Calculated properties

| Compound | Case | Theory | Remark | (+1/0) charge transition level above the VBM of Si0.25Ge0.75 [eV] |
|---|---|---|---|---|
| interstitial H near the interface of SiO2 on relaxed Si0.25Ge0.75(001) | 0.4 Å deep in Si0.25Ge0.75 from interface 1, bonded to 2 Si in the +1 charge state and to 1 Si in the -1 state | TASK | one site in one model; a metastable level in HSE06; the same calculation in HSE06 missed its lab check | 0.57 |